With MS-PBEl, we obtain for a substitutional Sb impurity at the Se site in ordered CdSe₀.₅Te₀.₅ in Pmc2₁, no. 26 (1 out of 8) (remark: doubtful: it includes the strain energy of another functional's geometry) a substitution energy of 2.0 eV.
Calculations on a substitutional Cu impurity at the Mn site in Heusler MnIr₂Ga (1 out of 8) with PBEsol yield a substitution energy of 0.6 eV.
With vdW-DF2, we obtain for Au substituting for Mg in MgTi2Sn in P4/mmm (1 in 8) (remark: doubtful: it includes the strain energy of another functional's geometry) a substitution energy of -0.3 eV.
With HSE06, we obtain for a substitutional Pb impurity at the Hf site in Hf₂GaN in R3̄m, no. 166 (1 out of 14) (remark: doubtful: it includes the strain energy of another functional's geometry) a substitution energy of 3.3 eV.
Calculations on a substitutional Si impurity at the Ga site in InGeGaTe₃ in P3m1, no. 156 (1 out of 4) with LDA (remark: doubtful: it includes the strain energy of another functional's geometry) yield a substitution energy of 0.7 eV.
With PET-MAD-S 1.6 (machine-learned potential), we obtain for Al substituting for Pb (site 3 of 5) in Pb5CdSe3Te3 in Pmm2 (1 in 10) a substitution energy of 0.4 eV.
Calculations on a substitutional Sb impurity at the Ta site (site 1 of 3) in 4Ha-TaSe₂ (1 out of 12) with BEEF-vdW (remark: doubtful: it includes the strain energy of another functional's geometry) yield a substitution energy of 3.3 eV.
With PBEsol, we obtain for a substitutional Mn impurity at the Ti site in ZrTiMoIr in F4̄3m, no. 216 (1 out of 8) a substitution energy of 1.4 eV.